First-principles data

KFrI2 (R-3m) / HSE06 hybrid DFT / calculated band gap Eg 4.56 eV
HgI2 (Cmc21), at 0.5 GPa / M11-L / calculated lowest direct bandgap 3.144 eV [experiment: HgI2 (tetragonal, P42/nmc) at ambient pressure: band gap 2.13 eV (298 K)]
InGa3P2Sb2 (C2) / MACE-MPA-0 (machine-learned potential) / V/N 26.2 Å³ per atom
InAl4Sb4As (R3m) / PET-OMat-S (machine-learned potential) / bulk elastic modulus 48 GPa
indium(II) telluride (InTe) (R3m), -3% (0001) biaxial strain / r²SCAN+D3(BJ) / lowest q = 0 optical phonon frequency ν_opt (minus sign if imaginary) 34.18 cm-1
TiP2O6F2 (P-3m1), +1.5% biaxial strain in the (0001) plane / DD-RSH-CAM / calculated lowest direct bandgap 6.515 eV
Ag2SiS3 (Cmc2_1) / HSE06 hybrid DFT / calculated band gap Eg 2.36 eV
CdNSe3 (R-3) / HSE06+D3(BJ) / density of electronic states g(E) within roughly 0.4 eV on either side of the Fermi level 0.143 states/eV per atom